Q: What does r²SCAN give for La4CoPd (C2/c)?
A: The number of electrons in occupied 5d states per La atom is 2.2, the centre of gravity of the occupied La 5d states with respect to the Fermi energy is -1.51 eV, the number of electrons in occupied 4f states per La atom is 0.2, the centre of gravity of the occupied La 4f states with respect to the Fermi energy is -1.55 eV, the number of electrons in occupied 3d states per Co atom is 7.9 and the centre of gravity of the occupied Co 3d states with respect to the Fermi energy is -1.87 eV.

Task: estimate the r2SCAN+rVV10 result for Cs7TaAs4 (Pmn21).
Answer: number of electrons in occupied 5p states per Cs atom 5.9, cesium 5p band centre (filled states only, valence band top at zero) -9.90 eV, number of electrons in occupied 5d states per Ta atom 3.8, number of electrons in occupied 4s states per As atom 1.7, arsenic 4s band centre (filled states only, valence band top at zero) -9.31 eV and number of electrons in occupied 4p states per As atom 4.5

Task: estimate the r²SCAN result for BaIrZnGa2 (P4/mmm).
Answer: DOS at the Fermi level 0.61 per eV per atom

Q: What does r2SCAN+rVV10 give for Ba2Pd4PtBi3 (P-4m2)?
A: The optical reflectivity R at 450 nm is 33 %, the optical reflectivity R at 550 nm is 49 %, the optical reflectivity R at 633 nm is 51 % and the optical reflectivity R at 650 nm is 49 %.

Q: What does r²SCAN give for MnP-type ruthenium arsenide?
A: The d ln μ/d ln V of the magnetic moment μ is 1.63 and the bulk modulus −V(∂P/∂V) is 186 GPa.

Task: estimate the r²SCAN result for MnCo2AuN (P4/mmm).
Answer: net magnetization 1.4 Bohr magnetons per atom

Q: What does r²SCAN give for Ta14NbW (Cmmm)?
A: The closest Ta–W contact distance is 2.79 Å, the closest Ta–Nb contact distance is 2.81 Å and the nearest-neighbour Ta–Ta distance is 2.83 Å.

Task: estimate the r²SCAN result for ScRuSn (Cmcm).
Answer: unscreened free-electron (Drude) plasma energy 3.92 eV, minimum principal-axis bare plasma energy ħω_p,min 3.80 eV, lowest plasmon energy 14.61 eV, percentage of solar radiation absorbed by an opaque slab 47 %, VLT (10 nm film) 21 % and width of the photon-energy range with hyperbolic dispersion 0.00 eV

Task: estimate the r²SCAN result for Ta2BC (Cmcm).
Answer: DOS at the Fermi level 0.32 per eV per atom

Task: estimate the r2SCAN+rVV10 result for CdZn2PBr3 (Pm).
Answer: electron effective mass along a direction 11° from [101] 0.24 mₑ, electron effective mass me* along the b direction 0.27 mₑ and electron effective mass along a direction 11° from [10−1] 0.28 mₑ

Q: What does r2SCAN+rVV10 give for GeSbS (C2/m)?
A: The Pugh's ratio B/G is 2.57, the longitudinal sound velocity is 2.96 km/s, the sound velocity vT (shear mode) is 1.50 km/s, the average sound speed v_avg is 1.68 km/s, the Debye temperature (ΘD) is 169 K and the κph,min is 0.38 W/m-K.

Task: estimate the r2SCAN+rVV10 shifted to the HSE06 gap result for AuPSe4 (P-1).
Answer: theoretical energy difference ΔE (absorption onset minus band gap) 0.26 eV, energy at which direct absorption first reaches 10 per micrometre 2.28 eV, direct absorption coefficient at 589 nm 7.4 per μm and ideal solar conversion efficiency of a 0.5 micron thick PV cell without phonon-assisted absorption 20.8 %